First-principles data

hybrid DFT (HSE06) gives a slab cut parallel to the (001) plane of LaBi (about 10 Å thick, with Lu for the outermost La) a calculated bandgap of 0.00 eV.

r2SCAN+D3(BJ) gives a 2D sheet of ZrPtS2Se2 (Pm) (1 layer) a calculated bandgap of 0.92 eV.

DFT (r2SCAN) gives a neutral As vacancy (site 2 of 6) in GaAlAs2 (P3m1) (36-atom cell) (remark: doubtful) a calculated largest gap near EF of 0.343 eV.

DFT-PBE predicts that cobalt incorporated on the nickel sublattice in marcasite-type NiAs2 (1 in 8) has a density of states N(E) averaged over approximately EF ± 0.4 eV of 0.340 states/eV per atom.

DFT (r2SCAN) predicts that phosphorus incorporated on the silicon sublattice in Ge4Si (R-3m) (1 in 14) has a lattice constant a of 3.983 Å, a c lattice constant of 48.63 Å, a doped-site bond distance d_avg, averaged over the 4 nearest neighbours of 2.430 Å and an atomic volume change ΔΩ/Ω0 of 0.368 %.

DFT-PBE gives the (100) alpha-cristobalite-like CO2 surface (10.2 Å film) an electron affinity of 4.21 eV.

MACE-MPA-0 (machine-learned potential) predicts that In2GaSb3 (Imm2) (remark: without LO-TO splitting) has a highest optical phonon frequency at Γ of 196 cm-1.

DFT-PBE predicts that the (100) surface of MgZnO2 (Pmn21) (6.6 Å film) has a mean nearest-neighbor separation of 1.927 Å, a film thickness measured between the outermost atomic centers of 5.007 Å and a shortest interatomic contact of 1.892 Å.